Computed values

Within HSE06 on r2SCAN geometries, F-43m InP containing 7.3×10²⁰ cm⁻³ of C_P defects (3.7% of P sites) (periodic array of neutral dopants, at the undoped r2SCAN+rVV10 lattice, no spin-orbit coupling) (remark: not checked against measurements) is found to have a v_doped/v_undoped (band velocity at the Fermi surface, supercell folding corrected) of 0.99, a band-unfolding weight on the Fermi surface of 98 %, a C-derived fraction of the band at the Fermi level EF of 3.1 % and a wavefunction weight of the undoped band on the replaced atom at kF of 2.7 %.

Within TASK on r2SCAN geometries, Hf-doped InGaZnO4 (R3m, 6.25% of Ga sites, 7.7×10²⁰ cm⁻³) (crystal with Ga and Zn in separate layers, periodic array of neutral dopants, at the undoped r2SCAN lattice, no spin-orbit coupling) (remark: not checked against measurements) is found to have a v_doped/v_undoped (band velocity at the Fermi surface, supercell folding corrected) of 0.99, a band-unfolding weight on the Fermi surface of 99 %, a Hf-derived fraction of the band at the Fermi level EF of 0.6 % and a wavefunction weight of the undoped band on the replaced atom at kF of 1.1 %.